{"formula": "CsNaH₄N₂", "sg": "No. 6", "xc": "HSE12", "calculated smallest direct gap [eV]": 3.196}
{"formula": "ZrMo2NbN4", "sg": "P4/mmm", "xc": "DFT (r2SCAN)", "density [g/cm³]": 8.348, "mean distance to the nearest neighbour [Å]": 2.180, "lattice constant a [Å]": 3.122, "lattice constant c [Å]": 8.820, "mean distance from the Mo site to its 6 nearest neighbours [Å]": 2.207}
{"formula": "Pd₅SnGe", "sg": "No. 123", "xc": "vdW-DF3-opt2", "remark": "doubtful: it includes the strain energy of another functional's geometry", "energy of formation [eV per atom]": -0.5}
{"formula": "Ca₃AlGa₂Si₂TaO₁₄", "sg": "No. 5", "xc": "PBE0", "elastic Debye temperature [K]": 447.8}
{"formula": "CaAg₃Ga₂", "sg": "No. 65", "case": "(001) biaxial strain, ε = -2%", "xc": "DFT (PBEsol)", "lowest optical phonon at the zone centre (negative if imaginary) [cm⁻¹]": 44.20}
{"formula": "LiFeBr₄", "sg": "No. 82", "xc": "hybrid DFT (HSE06)", "volume [Å³ per atom]": 35}
{"formula": "BiNbO4", "sg": "I41/a", "xc": "hybrid DFT (HSE06)", "calculated band gap [eV]": 4.1, "experiment": "BiNbO4 (phase not stated): band gap 3.5 eV"}
{"formula": "Na₂MnSnS₄", "sg": "No. 82", "case": "(001) biaxial strain, ε = +3%", "xc": "r²SCAN+rVV10", "remark": "doubtful: it relaxed to a cell whose proportions differ from the given one's by over 8%", "largest spin moment on one atom [μB]": 4.331, "energy relative to the unstrained cell [meV/atom]": 3.755, "mean in-plane stress, positive in tension [GPa]": 0.934}
{"formula": "YInCO", "sg": "No. 186", "xc": "MS-B86bl", "volume [Å³ per atom]": 16}
{"formula": "InAlBSb3", "sg": "Pmn21", "xc": "DFT (r2SCAN)", "calculated band gap [eV]": 0.3}
{"formula": "Ag2GeTe3", "sg": "Cmc21", "case": "on the lattice of Ag2SiTe3", "xc": "DFT (r2SCAN)", "calculated band gap [eV]": 0.3, "experiment": "unstrained Ag2GeTe3 (phase not stated): band gap 0.25 eV (thermal gap, transport)"}
{"formula": "CaAg₂S₂", "sg": "No. 141", "xc": "PET-OMAD-S (machine-learned potential)", "lowest optical phonon at the zone centre (negative if imaginary) [cm⁻¹]": -26.74}
{"formula": "TiRu3Al2", "sg": "Cmmm", "xc": "DFT (LDA)", "density of states within about 0.2 eV of the Fermi level [states/eV per atom]": 0.743}
{"formula": "SrLaF₅", "sg": "No. 15", "xc": "DFT (r2SCAN)", "density [g/cm³]": 5.057, "mean distance to the nearest neighbour [Å]": 2.423, "lattice constant a [Å]": 4.399, "lattice constant b [Å]": 16.31, "lattice constant c [Å]": 5.894, "β of the conventional cell [°]": 92.76}
{"formula": "BaAuCu", "sg": "P-6m2", "xc": "DFT (PBEsol)", "bulk modulus [GPa]": 52}
{"formula": "L12 ZrAl₃", "xc": "DFT (LDA)", "lowest optical phonon at the zone centre (negative if imaginary) [cm⁻¹]": 216.3}
{"formula": "SrPtO₃", "sg": "No. 63", "xc": "PET-OMat-S+D3(BJ) (machine-learned potential)", "volume [Å³ per atom]": 13}
{"formula": "Rb2YScS4", "sg": "P-3m1", "xc": "DFT (r2SCAN)", "mean electron mass [electron masses]": 0.80}
{"formula": "1T-PdSe2", "sg": "P-3m1", "case": "+2% uniaxial strain along [0001], other dimensions held", "xc": "MACE-MPA-0 (machine-learned potential)", "lowest optical phonon at the zone centre (negative if imaginary) [cm⁻¹]": 103.8}
{"formula": "MgCdZn₂O₄", "sg": "No. 160", "xc": "PET-MAD-S 1.6 (machine-learned potential)", "elastic constant C44 [GPa]": 23.40, "Poisson's ratio (Hill average)": 0.383, "longitudinal speed of sound in a polycrystal [km/s]": 5.628, "transverse speed of sound in a polycrystal [km/s]": 2.450, "elastic Debye temperature [K]": 352.1}
{"formula": "BaCu₂GeS₄", "sg": "No. 152", "case": "(0001) biaxial strain, ε = +1.6%", "xc": "MACE-MPA-0 (machine-learned potential)", "energy relative to the unstrained cell [meV/atom]": 3.255, "mean in-plane stress, positive in tension [GPa]": 1.432}
{"formula": "Ti₃NbNi₂", "sg": "No. 42", "xc": "PET-OMat-S (machine-learned potential)", "volume [Å³ per atom]": 15}
{"formula": "Pb₅Se₄Te", "sg": "No. 12", "case": "uniaxial [001] strain of +1.5%", "xc": "BLYP", "energy relative to the unstrained cell [meV/atom]": 0.979, "uniaxial stress, positive in tension [GPa]": 0.648}
{"formula": "Sn₂SiGe₂", "sg": "No. 160", "case": "under 8 GPa", "xc": "DFT (r2SCAN)", "lowest optical phonon at the zone centre (negative if imaginary) [cm⁻¹]": 22.75}
{"formula": "Ba₂Ca₂Zn₂Bi₃As", "sg": "No. 8", "xc": "DFT (PBEsol)", "highest zone-centre vibration of the computed cell [cm⁻¹]": 211.4, "energy of mixing from BaCaZnBi2 and BaCaZnAs2 in the Cmc21 structure [meV/atom]": 26.2}
{"formula": "Hg₃CdSSe₃", "sg": "No. 160", "xc": "r²SCAN+SOC", "density of states within about 0.2 eV of the Fermi level [states/eV per atom]": 0.413}
{"formula": "RaSrSTe", "sg": "No. 160", "xc": "HSE06+BSE", "refractive index at 589 nm with excitons": 2.668}
{"formula": "Ga₄PAs₂Sb", "sg": "No. 82", "xc": "LC-ωPBE", "lowest optical phonon at the zone centre (negative if imaginary) [cm⁻¹]": 90.80}
{"formula": "CdSO₄", "sg": "No. 63", "xc": "r²SCAN+D4", "calculated band gap [eV]": 4.0}
{"formula": "Na₂PbGeS₄", "sg": "No. 121", "xc": "PET-OMat-S (machine-learned potential)", "highest zone-centre vibration of the computed cell [cm⁻¹]": 359.7}
{"formula": "Ni₄GeSi", "sg": "No. 123", "xc": "hybrid DFT (HSE06)", "energy of formation [eV per atom]": -0.3}
{"formula": "CaSiO₂S", "sg": "No. 99", "xc": "hybrid DFT (HSE06)", "calculated band gap [eV]": 2.5}